WRu3Al2 (space group P4/mmm), -1% biaxial strain in the (100) plane by PBEsol+DMFT → calculated VBM–CBM gap 0.00 eV